DFT results

Task: estimate the DFT-PBE result for a neutral As-site vacancy (V_As) in CuPt-ordered GaP0.5As0.5 (R3m) (28-atom cell).
Answer: average outward movement of the atoms coordinating the defect site -0.319 Å and maximum host-atom displacement 0.338 Å

Task: estimate the DFT (LDA) result for a neutral vanadium-on-Ta antisite defect in trigonal VNbTaN3 (P3m1) (24-atom cell).
Answer: average outward movement of the atoms coordinating the defect site -0.035 Å and maximum host-atom displacement 0.037 Å